First-principles data

Tl3BiPo [P21/m]; r2SCAN+rVV10; ε′(633 nm) 5.3; imaginary relative permittivity (2nk) at 633 nm 28
Y₄RuCd [#216]; r2SCAN; ε′(633 nm) 5.2; imaginary relative permittivity (2nk) at 633 nm 21
Ca2YS3 [Immm]; r2SCAN; ε′(633 nm) 0.59; imaginary relative permittivity (2nk) at 633 nm 0.68
Sc₂BiS [#160]; r2SCAN; ε′(633 nm) 0.94; imaginary relative permittivity (2nk) at 633 nm 18
NiRh₂S₂ [#72]; r2SCAN; ε′(633 nm) -4.2; imaginary relative permittivity (2nk) at 633 nm 35
EuAgSb [#194]; r2SCAN+rVV10; ε′(633 nm) 21; imaginary relative permittivity (2nk) at 633 nm 11
V₂IrSi₂ [#127]; r2SCAN; ε′(633 nm) 10; imaginary relative permittivity (2nk) at 633 nm 25
YAg₇Zn₅ [#44]; r2SCAN; ε′(633 nm) -18; imaginary relative permittivity (2nk) at 633 nm 13
TaNiTe₅ [#63]; r2SCAN+rVV10; ε′(633 nm) 2.0; imaginary relative permittivity (2nk) at 633 nm 15
NiBi₂ [#12]; r2SCAN; ε′(633 nm) -1.9; imaginary relative permittivity (2nk) at 633 nm 27
Mg2Rh5SiP2 [P4/mbm]; r2SCAN; ε′(633 nm) 1.3; imaginary relative permittivity (2nk) at 633 nm 14
Y4Pt3Ag [R-3m]; r2SCAN; ε′(633 nm) -3.5; imaginary relative permittivity (2nk) at 633 nm 7.3
Ba₄AgAuO [#63]; r2SCAN; ε′(633 nm) -2.0; imaginary relative permittivity (2nk) at 633 nm 6.0
CaCo₂Ga [#194]; r2SCAN; ε′(633 nm) -2.7; imaginary relative permittivity (2nk) at 633 nm 12
Ba₂SrGe₂ [#15]; r2SCAN; ε′(633 nm) 10; imaginary relative permittivity (2nk) at 633 nm 12
Ra₂Au [#58]; r2SCAN; ε′(633 nm) -8.1; imaginary relative permittivity (2nk) at 633 nm 14